{"compound": "W-site Nb next to a Se-site P in an unsupported 2H-WSe2 monolayer", "method": "HSE06", "remark": "the spin is unsure; such sites, shapes and spins missed their lab check", "spin magnetic moment per supercell, charge state 0 [μ_B]": 2}
{"compound": "conversion of adsorbed (CH3)3CNH2 to adsorbed CH3C(CH2)(CH3)NH2 plus adsorbed hydrogen on Ru(0001) covered beforehand by 0.6 p-cymene per nm²", "system": "1.59 nm² cell, cymene: p-cymene", "method": "harmonic transition-state theory on rev-vdW-DF2", "remark": "this method missed its lab check on clean surfaces' barriers; may be too fast, as any rise to the separated fragments isn't counted", "decadic logarithm of the forward rate coefficient in s⁻¹ at 200 °C": 6.5, "decadic logarithm of the forward rate coefficient in s⁻¹ at 300 °C": 7.5, "decadic logarithm of the forward rate coefficient in s⁻¹ at 400 °C": 8.2}
{"compound": "clean (001) surface of Si0.25Ge0.75, 2×1-reconstructed", "system": "band of the Si-Si stretch of SiH2 bonded to C and Si (mixed with the motion of the slab's own bonds; one mode per cell) at the reacting site after the step SiH3CH3(g) → SiH2CH3* + H* (at the two atoms of one dimer (bare Si and bare Si)), 2.5 nm² per periodic cell", "method": "rev-vdW-DF2", "remark": "the product may have lower forms", "⟨d⟩ of the stretching bonds [Å]": 2.348}
{"compound": "clean Ge(111)-(2×2) with adatoms", "system": "reaction GeH3SiH3(g) → GeH2SiH3* + H* (dissociative adsorption; GeH2SiH3 goes to the Ge rest atom and H to the Ge adatom) at an adatom and the nearest rest atom (bare Ge and bare Ge), in-plane supercell area 1.66 nm²", "method": "rev-vdW-DF2//r²SCAN+rVV10", "remark": "not checked against measurements", "reactant adsorption energy (negative if bound) [eV]": -0.36, "reaction energy from separated reactants to product [eV]": -0.90}
{"compound": "product complex of the gas-phase abstraction Ru(CH3)Cp(CO)2 + O → Ru(CH2)Cp(CO)2 + OH", "system": "spin triplet", "method": "ωB97X-D3(BJ)", "S_rel (298 K, 1 bar, separated reactants as zero) [J/(mol K)]": -101.3, "Hirshfeld partial charge summed over the first reactant's atoms [e]": 0.21, "spin density summed over the first reactant's atoms": 1.01}
{"compound": "a-InGaZnO (In:Ga:Zn = 1:4:1)", "system": "O atom (neighbours Ga at 1.82 Å (which has 4 O), In at 2.17 Å (6 O), Ga at 2.24 Å (5 O); 3.92 Å from the defect) at an O vacancy (charge +2; the missing O was bonded to 2 Ga and 1 Zn; nearest metals Ga at 2.2 Å, Zn at 2.5 Å, Ga at 2.9 Å, Ga at 3.0 Å and Ga at 3.2 Å), spectral broadening 1 eV, measured ZnO peak used as the energy calibration standard", "method": "LAK with a full core hole on r²SCAN geometries", "remark": "such values missed their lab check; a learned potential made the glass; includes a lasting rearrangement of the glass", "O K-edge onset energy (σ = 0.25 Mb) [eV]": 531.41, "centroid energy of the O K-edge absorption spectrum between 528 and 548 eV [eV]": 538.32, "location of the 1st of 4 maxima in the O K-edge absorption cross-section [eV]": 532.4, "energy of the 2nd of 4 maxima in the oxygen K-edge X-ray absorption spectrum [eV]": 534.5, "photon energy at the 3rd of 4 O K-edge absorption maxima [eV]": 538.3, "photon energy of the 4th of 4 absorption maxima at the oxygen K edge [eV]": 543.4}
{"compound": "ligand-exchange intermediate for RhHCl2(g) + BH3(g) → RhH2Cl(g) + BH2Cl(g)", "system": "triplet, with both the old and the new bonds, off the path", "method": "r²SCAN-D4//ωB97X-D3(BJ)", "remark": "not checked against measurements", "ΔH_298 with respect to the isolated reactants [kJ mol⁻¹]": -141.3}
{"compound": "Al(N(CH3)2)2(Me-amd) adsorbed on Al-terminated NiAl(100)", "system": "Me-amd: N,N'-dimethylacetamidinate", "method": "detailed balance with unit sticking on optB88-vdW//rev-vdW-DF2", "remark": "the same calculation in rev-vdW-DF2 missed its lab check on binding energies", "log10 of the thermal desorption rate constant k_des in s⁻¹ at 200 °C": -20.6, "log10 of the thermal desorption rate constant k_des in s⁻¹ at 300 °C": -13.0, "log10 of the thermal desorption rate constant k_des in s⁻¹ at 400 °C": -7.6}